We ran HSE on 2H-LiTaSe2 (temperature: 300) and found that its lattice thermal conductivity along c at 300 K by the Boltzmann equation in HSE06 is 2.44 W/(m K). When ordered Ga0.75Al0.25N (I-42m, no. 121) (temperature: 300) is calculated with HSE, the lattice thermal conductivity along c at 300 K by the Boltzmann equation in HSE06 is 121.09 W/(m K). We ran HSE on Be2BO2(BO3) (Ima2) (temperature: 300) and found that its lattice thermal conductivity along c at 300 K by the Boltzmann equation in HSE06 is 30.48 W/(m K). When Cs4Cu2Cd5S8 (C2, no. 5) (temperature: 300) is calculated with HSE, the lattice thermal conductivity along c at 300 K by the Boltzmann equation in HSE06 is 0.29 W/(m K). When AgVTeO6 (Cc) (temperature: 300) is calculated with HSE, the lattice thermal conductivity along c at 300 K by the Boltzmann equation in HSE06 is 1.46 W/(m K). We ran HSE on CsTiMoO4(AsO4) (P3, no. 143) (temperature: 300) and found that its lattice thermal conductivity along c at 300 K by the Boltzmann equation in HSE06 is 0.40 W/(m K). When K6MgCl8 (Fm-3m) (temperature: 300) is calculated with HSE, the lattice thermal conductivity along c at 300 K by the Boltzmann equation in HSE06 is 0.96 W/(m K). When RbAgCdTe2 (Pnma, no. 62) (temperature: 300) is calculated with HSE06+D3, the lattice thermal conductivity along c at 300 K by the Boltzmann equation in HSE06 is 0.66 W/(m K). When CaZr2Ge2O6(BO3)2 (R-3, no. 148) (temperature: 300) is calculated with HSE, the lattice thermal conductivity along c at 300 K by the Boltzmann equation in HSE06 is 4.29 W/(m K). When LiBiTe2O8 (C2/c, no. 15) (temperature: 300) is calculated with HSE, the lattice thermal conductivity along c at 300 K by the Boltzmann equation in HSE06 is 3.87 W/(m K). When Be2GeSiN4 (Pc, no. 7) (temperature: 300) is calculated with HSE, the lattice thermal conductivity along c at 300 K by the Boltzmann equation in HSE06 is 79.50 W/(m K). We ran HSE on KVTeO6 (Cc) (temperature: 300) and found that its lattice thermal conductivity along c at 300 K by the Boltzmann equation in HSE06 is 1.53 W/(m K).